Calculated properties

| formula | symmetry | case | functional | remark | result | experiment |
|---|---|---|---|---|---|---|
| KYW2O8 | C2/m | - | an independent-particle absorption spectrum (r2SCAN, shifted to HSE06's gap) | - | calculated height of the onset of absorption above the band gap 0.08 eV; birefringence at 589 nm 0.019; refractive index at 589 nm 2.08 | KYW2O8 (monoclinic I2/c, C2/c): refractive index = 2.01 (at 1000 nm, middle principal value) |
| Al1 As1 Ga1 P1 | Cc, monoclinic | - | DFT (r2SCAN) | - | formation energy -0.6 eV per atom | - |
| Ge3 La3 Zn1 | Imm2, orthorhombic | - | DFT (r2SCAN) | - | volume 26 Å³ per atom | - |
| Sc4SnS2 | R-3m | spin-orbit: if heavy | Eliashberg theory (on r2SCAN's linear response, with PBEsol's spin-orbit correction) | - | superconducting temperature by isotropic Eliashberg theory 0.6 K; superconducting temperature by anisotropic Eliashberg theory in r2SCAN, with any correction for spin-orbit coupling 0.8 K; electron-phonon coupling λ 0.48; logarithmic mean energy of the phonons that couple in r2SCAN, with any correction for spin-orbit coupling 11.4 meV; Sommerfeld coefficient γ in r2SCAN, with any correction for spin-orbit coupling 11.93 mJ/(mol K²); London penetration depth without defects in r2SCAN, with any correction for spin-orbit coupling 84 nm | - |
| CuZn2AlSe4 | I-42m | - | hybrid DFT (HSE06) | - | calculated band gap 2.2 eV | - |
| Al1 Ni1 Ta4(221) slab | P4/mcc, tetragonal | nonmagnetic calculation | DFT (r2SCAN) | - | surface energy 2.8 J/m² | - |
| orthorhombic Ba2SiO4 | Pnma | gap: HSE06, wavelength: 589, thickness: 500 | r2SCAN with independent particles and HSE06's gap, where absorption reaches 1 per μm | - | photon energy at which absorption reaches 1 per μm 6.72 eV | - |
| ZnCo2O4 | Fd-3m | - | derived from the Bethe-Salpeter equation (on r2SCAN's bands, from G0W0's gap), with any spin-orbit correction | - | photon energy of the first bright exciton, with its try's spin-orbit shift 2.29 eV | - |
| tetragonal yttrium disilicide | - | - | r2SCAN+rVV10 | - | density 4.21 g/cm³; energy above competing phases 76 meV/atom; cohesive energy 5.25 eV/atom; states at Fermi level 0.41 per eV per atom | density = 4.39 g/cm³ (tetragonal, theoretical density) |
| Mg2In2S5 | P-3m1 | - | DFT (r2SCAN) | - | bulk modulus 31 GPa | - |
| BiSb3S6 | P21/m | (10-1) surface | r2SCAN+rVV10 | - | surface energy 0.3 J/m² | - |
| Ca1 Cu1 Ga4(130) slab | Cmcm, orthorhombic | - | DFT (r2SCAN) | - | surface energy 0.8 J/m² | - |
| Hf2Zr2C3O | R-3m | - | DFT (r2SCAN) | - | formation energy -1.5 eV per atom | - |
| In6 O7 Si2 | P-3, trigonal | - | DFT (r2SCAN) | - | calculated band gap 0.6 eV | - |
| Sc4Ni3Ga | Im-3m | - | DFT (r2SCAN) | - | calculated band gap 0.0 eV | - |
| Mg1 N2 Zr1 | P3m1, trigonal | - | DD-RSH-CAM with spin-orbit coupling | - | calculated band gap 3.6 eV | - |
| wurtzite GaP | P63mc | - | r2SCAN+rVV10 | - | formation energy -0.5 eV per atom | GaP (zincblende, F-43m): formation enthalpy = -100.4 kJ/mol (298.15 K) |
| half-Heusler NbRuSb | - | - | DFT (r2SCAN) | - | calculated Kane energy of the transition across the least direct gap 1.79 eV | - |
| O7 W2 Y2 | R3m, rhombohedral | - | DFT (r2SCAN) | - | ratio of the second-greatest to the greatest of the three principal plasma energies 1; share of sunlight that a flat surface absorbs 80 %; transmittance of daylight through a film 10 nm thick 79 %; plasmonic quality −ε1/ε2 at 633 nm 0.00; reflectance at 633 nm 13 %; contrast of the reflectance between polarisations at 633 nm 7 points | - |
| rock-salt MgSe | Fm-3m | - | DFT (r2SCAN) | - | lattice thermal conductivity along a at 300 K by the Boltzmann equation in r2SCAN 10.79 W/(m K); lattice thermal conductivity along b at 300 K by the Boltzmann equation in r2SCAN 10.79 W/(m K); lattice thermal conductivity along c at 300 K by the Boltzmann equation in r2SCAN 10.79 W/(m K); free path beyond which half of the heat is carried at 300 K by the Boltzmann equation in r2SCAN 87.7 nm; mean lattice thermal conductivity with one isotope of each element at 300 K by the Boltzmann equation in r2SCAN 11.15 W/(m K); share of the heat-carrying phonons' scattering that is by four-phonon collisions at 300 K by the Boltzmann equation in r2SCAN 20.0 % | - |
| AgCdCr4Se8 | F-43m | - | DFT (r2SCAN) | - | largest atomic moment 2.93 μB; magnetisation 0.42 T; size of the spin polarisation at Fermi level 58 %; lead of parallel spins over the best other order 25 meV per magnetic atom | - |
| Ca1 Cu2 Si1 | P6_3/mmc, hexagonal | - | r2SCAN, at 300 K with vibrations | - | volume at 300 K with vibrations by r2SCAN 18.02 Å³ per atom | - |
| Ni5SnAs2 | Immm | - | the Boltzmann equation for a metal (on r2SCAN's electron-phonon coupling, with PBEsol's spin-orbit correction) | - | mean free path of electrons at 300 K in r2SCAN, with any correction for spin-orbit coupling 5.0 nm; phonon-limited resistivity at 300 K in r2SCAN, with any correction for spin-orbit coupling 29.91 μΩ cm; resistivity at 300 K of a square wire 8 nm wide in r2SCAN, with any correction for spin-orbit coupling 29.9 μΩ cm; Drude lifetime of the electrons at 300 K 9.87 fs; ratio of the highest to the lowest resistivity by direction in r2SCAN, with any correction for spin-orbit coupling 2.00; phonon-limited resistivity at 300 K along the best direction in r2SCAN, with any correction for spin-orbit coupling 20.47 μΩ cm | - |
| B4 Co4 Gd1 Y1 | P4/mmm, tetragonal | - | DFT (r2SCAN) | - | density 7.34 g/cm³; energy above competing phases 0 meV/atom; cohesive energy 5.69 eV/atom; states at Fermi level 0.30 per eV per atom | - |
| Ge1 Te3 Zr1 | Pnma, orthorhombic | - | hybrid DFT (HSE06) | - | calculated band gap 0.4 eV | - |
| TiTa | P4/nmm | - | DFT (PBEsol) | - | formation energy 0.1 eV per atom | - |
| calcium scandate | Pnma, orthorhombic | - | r2SCAN0 | without LO-TO splitting | highest zone-center phonon 719 cm⁻¹ | - |
| Ca2 Mn1 O6 Ti1 | P2_1/c, monoclinic | - | DFT (r2SCAN) | - | calculated band gap 2.1 eV | - |
| Mn3 Rh13(111) slab | Im-3m, cubic | - | DFT (r2SCAN) | - | work function 4.9 eV | - |
| N5 Ta4 | I4/m, tetragonal | - | PBEsol, harmonic | - | lowest optical phonon at Γ (negative if imaginary) by PBEsol 113 cm⁻¹; highest phonon at Γ without the LO shift by PBEsol 704 cm⁻¹; lowest phonon among the waves that double the cell (negative if imaginary) by PBEsol 89 cm⁻¹; most imaginary phonon (negative, or 0 if there is none) by PBEsol 0 cm⁻¹; top of the phonon spectrum by PBEsol 728 cm⁻¹; mean phonon frequency by PBEsol 375 cm⁻¹ | - |
| Co2 Pr4 Sn5 | C2/m, monoclinic | - | DFT (r2SCAN) | - | bulk modulus 66 GPa | - |
| Ca1 Na2 O12 P4 | P4/nbm, tetragonal | - | DFT (r2SCAN) | - | density 2.90 g/cm³; energy above competing phases -5 meV/atom; cohesive energy 5.30 eV/atom | - |